4H-SiC(000-1) surface with every top C atom bearing one H, once 12.2 O/nm² have been adsorbed, 0.98 nm² surface cell by r2SCAN+rVV10 (remark: a rebuilt layer, which a real surface needn't reach; from a provisional projection; on the hexagonally stacked one of this polytype's two terraces) → mean O-Si ICOHP (added O bonded to 2 Si, with at least one of those over 0.6 Å above it) -8.94 eV, mean O-Si bond order ICOBI (added O bonded to 2 Si, with at least one of those over 0.6 Å above it) 0.76